La2Rh4AgAs3 (space group P-4m2), neutral Rh vacancy (site 2 of 3), 30-atom cell, from the pure elements by hybrid DFT (HSE06) (remark: doubtful: it includes the strain energy of another functional's geometry) -> ΔEf 2.0 eV
In2Ga2S3Se (space group R3m), neutral In vacancy (site 2 of 2), 32-atom cell, from the pure elements by rVV10 -> ΔEf 2.6 eV
In3As2Sb (space group P-3m1), neutral Sb-on-As antisite, 24-atom cell, from the pure elements by DFT-PBEsol -> ΔEf 0.3 eV
AlAs2In6Sb5 (space group Cm), neutral indium-on-antimony antisite defect (site 1 of 5), 42-atom cell, from the pure elements by SevenNet-0 (machine-learned potential) -> ΔEf 0.8 eV
strontium tantalum oxide SrTa3O6 (space group R3m), neutral strontium-site vacancy, 50-atom cell, from the pure elements by PET-MAD-S 1.6 (machine-learned potential) -> ΔEf -3.8 eV
sodium silver thallium fluoride Na2AgTlF6 (space group R3), neutral sodium-site vacancy (site 2 of 2), 30-atom cell, from the pure elements by DFT (r2SCAN) -> ΔEf 4.9 eV
intermetallic CrAl (space group P4/nmm), neutral chromium-site vacancy, 32-atom cell, Al-rich by DFT (LDA) (remark: doubtful: it includes the strain energy of another functional's geometry) -> ΔEf 2.9 eV
ScTaO4 (scandium orthotantalate) (space group P2/m), neutral scandium-site vacancy, 24-atom cell, from the pure elements by optB88-vdW (remark: doubtful: it includes the strain energy of another functional's geometry) -> ΔEf 13.5 eV